Within optB88-vdW on rev-vdW-DF2 geometries, an ordered monolayer of the phosphonic acid C8H19O3P (R-PO(OH)2 → RPO3H* + ½ H2, R = octyl) on bare (100)-oriented copper surface (molecules packed at 4.51 per nm², 2 to a cell) (remark: this kind of calculation missed its lab check; such changes were mostly too negative; noisy by about 0.05 eV) is found to have a ΔΦ of -0.79 eV.

An ordered monolayer of the thiol C6H5F9S (R-SH → RS* + H*, R = 1H,1H,2H,2H-perfluorohexyl, H* on a surface anion) on pristine (0001) face of the α polymorph of Al2O3 (molecules packed at 2.56 per nm², 1 to a cell) was studied in rev-vdW-DF2 (remark: this kind of calculation missed its lab check; such changes were mostly too negative), where its work function shift ΔΦ on coating (vacuum-level step, excluding band bending) equals 0.16 eV.

An ordered monolayer of the phosphonic acid C10H6F17O3P (R-PO(OH)2 → RPO3H* + H*, R = 1H,1H,2H,2H-perfluorodecyl, H* on a surface anion) on clean monoclinic HfO2(001) (molecules packed at 3.79 per nm², 1 to a cell) was studied in BEEF-vdW on rev-vdW-DF2 geometries (remark: this kind of calculation missed its lab check; such changes were mostly too negative; includes a rearrangement of the surface), where its work function shift ΔΦ on coating (vacuum-level step, excluding band bending) equals 0.20 eV.